Simulation summary

Q: What does r²SCAN give for Y6Mg5Bi (011) in Immm, orthorhombic (terminated by a half-occupied layer of Bi over Y)?
A: The electron work function is 3.13 eV.

Task: estimate the r²SCAN result for Mo3P (110) in I-42m, tetragonal (terminated by Mo over 2 Mo).
Answer: electron work function 4.06 eV

Task: estimate the r2SCAN+rVV10 result for La4PTe2S (001) in P2/m, monoclinic (terminated by a half-occupied layer of Te over 2 La).
Answer: electron work function 4.56 eV

Task: estimate the r²SCAN result for CaIn5O8 (111) in F-43m, cubic (terminated by a half-occupied layer of In over In and 3 O).
Answer: electron work function 4.18 eV

Q: What does r²SCAN give for Sc5Rh2In4 (110) in Pbam, orthorhombic (terminated by In over Sc)?
A: The electron work function is 3.49 eV.

Q: What does r²SCAN give for the (100) surface of Y3Co2Ge3 in Cmcm (ending in Y3Co2Ge3 over Y3Co2Ge3)?
A: The electron work function is 3.87 eV.

Q: What does r²SCAN give for RuIrO4 (110) in Cmmm, orthorhombic (terminated by O over Ir)?
A: The electron work function is 6.08 eV.

Q: What does r²SCAN give for the (112) surface of SrAg2GeSi in I4mm (ending in Ge over SrAg2)?
A: The electron work function is 3.99 eV.